First-principles data

PBEsol run on La2Sc [R32], K substituting for La (next to 6 La and 6 Sc), 1 in 16 finished: substitutional energy = 1.70 eV
PBEsol run on intermetallic MnFeRh4Al2 [P4/mmm], neutral rhodium monovacancy, 32-atom cell finished: average outward displacement of the defect's nearest neighbors = -0.090 angstrom, greatest distance moved by any host atom = 0.111 angstrom
HSE06 run on manganese tin sulfide MnSnS4 [P2/m] (remark: doubtful: it includes the strain energy of another functional's geometry) finished: heat of formation = -0.42 eV atom⁻¹
PBEsol run on magnesium gallium aluminum oxide MgGaAlO4 [C2/m], neutral oxygen monovacancy (next to 1 Al, 1 Ga and 2 Mg), 42-atom cell finished: computed widest DOS gap near the Fermi level E_F = 2.870 eV, computed highest occupied to lowest unoccupied eigenvalue gap = 2.870 eV
rev-vdW-DF2 run on RbKSe5 [Cm], (010) surface, 21.0 Å film (remark: doubtful: it includes the strain energy of another functional's geometry) finished: E_surf = 0.39 J/m2
r2SCAN run on RbAmO2F2 [R-3m] finished: total magnetic moment per atom = 0.67 μ_B/atom
B3LYP run on Al3B4N7 [R3m], carbon-on-nitrogen substitution (site 5 of 7), 4.76% C finished: computed widest DOS gap near the Fermi level E_F = 2.065 eV, net spin magnetisation per cell = 1 μ_B, maximum local spin moment = 0.351 μ_B
PET-OMat-S (machine-learned potential) run on intermetallic TaMn2Ga [Fm-3m], neutral interstitial hydrogen atom, 32-atom cell, from the pure elements finished: ΔE_f = 0.54 eV
rVV10 run on OsCl4 [Cmmm], Sb substituting for Os, 1 in 6 finished: substitutional energy = -1.33 eV
HISS run on rubidium lithium iodide Rb3Li2I5 [Immm] finished: electron effective mass = 0.31 mₑ
PBEsol run on manganese antimonide Mn3Sb2 [R-3m] finished: total magnetic moment per atom = 1.20 μ_B/atom
HISS+SOC run on (100)-oriented lanthanum titanium trioxide surface [C2/m], 13.1 Å film (remark: doubtful: it includes the strain energy of another functional's geometry) finished: E_surf = 0.58 J/m2
TM run on magnesium rhodium antimonide MgRhSb [F-43m], indium-on-magnesium substitution, 1 in 8 finished: substitutional energy = 0.23 eV
PBEsol run on wurtzite-stannite MgCu2SiSe4, iron-on-magnesium substitution, 1 in 8 finished: net spin magnetisation per cell = 4 μ_B, maximum local spin moment = 3.069 μ_B
PET-MAD-S 1.6 (machine-learned potential) run on intermetallic La2CuZn4Ga3 [P-4m2], neutral gallium monovacancy (4-fold site), 30-atom cell, from the pure elements finished: ΔE_f = 1.36 eV
r2SCAN run on (11-20)-oriented intermetallic TiNiAl2 surface [P3m1], 8.4 Å film finished: N(E) within ~0.2 eV of E_F = 0.720 states/eV per atom
r2SCAN run on Ca3Ir2Ga [R-3c], Li substituting for Ga, 1 in 4 finished: lattice constant a = 8.350 angstrom, c-axis lattice parameter = 14.61 angstrom, avg. dopant–NN distance (2 neighbors) = 2.441 angstrom, per-atom volume change ΔV/V_0 = -0.431 %
optB88-vdW run on (010)-oriented intermetallic Pd6Ag5Bi surface [Cmmm], 18.7 Å film (remark: doubtful: it includes the strain energy of another functional's geometry) finished: E_surf = 1.32 J/m2
PBEsol run on (11-20)-oriented intermetallic Ru3Ir3Co surface [R3m], 4.0 Å film finished: E_surf = 3.22 J/m2
PET-OMat-S (machine-learned potential) run on Ga2AlSb3 [P63mc], neutral Ga vacancy (site 2 of 2), 36-atom cell, from the pure elements finished: ΔE_f = 2.11 eV
PBEsol run on strontium cadmium oxide Sr2CdO3 [Immm], neutral strontium monovacancy, 30-atom cell finished: net spin magnetisation per cell = 2 μ_B, maximum local spin moment = 0.220 μ_B
PBEsol run on YNi4As2 [P42/mnm] finished: heat of formation = -0.68 eV atom⁻¹
vdW-DF3-opt2 run on Ga3Al2N2P3 [I-4m2] (remark: doubtful: the gap is so narrow that the bands may be crossed or inverted) finished: computed band-gap energy = 0.04 eV
r2SCAN run on Rh4Cu5 [I4/mmm], Ni substituting for Cu (next to 4 Cu and 8 Rh), 1 in 15 finished: N(E) within ~0.4 eV of E_F = 1.083 states/eV per atom
MACE-MPA-0 (machine-learned potential) run on indium gallium phosphide In3Ga2P5 [C2], neutral indium monovacancy (site 2 of 2), 30-atom cell, from the pure elements finished: ΔE_f = 2.44 eV
LDA run on intermetallic Ta3Ru4Cu [Pmmm], neutral interstitial boron atom, 32-atom cell, from the pure elements (remark: doubtful: it includes the strain energy of another functional's geometry) finished: ΔE_f = 0.11 eV
rev-vdW-DF2 run on tantalum vanadium selenide Ta3VSe10 [Pm] finished: electron effective mass = 1.02 mₑ
r2SCAN run on magnesium rhodium nickel antimonide Mg2RhNiSb2 [C2/c], bismuth-on-antimony substitution, 1 in 8 finished: substitutional energy = 0.67 eV
r²SCAN+rVV10 run on PdV2S2Se4 [C2/m], neutral selenium monovacancy (3-fold site), 27-atom cell, from the pure elements (remark: doubtful) finished: ΔE_f = 1.67 eV
MGGAC run on strontium yttrium platinum phosphide SrYPt2P2 [P-3m1], neutral interstitial boron atom, 24-atom cell finished: N(E) within ~0.4 eV of E_F = 0.306 states/eV per atom
PBEsol run on B1 indium nitride, bismuth-on-indium substitution, 1 in 16 finished: substitutional energy = 1.33 eV
PBEsol run on InGa4Bi, (11-20) film, about 7 Å thick (remark: doubtful) finished: N(E) within ~0.2 eV of E_F = 0.411 states/eV per atom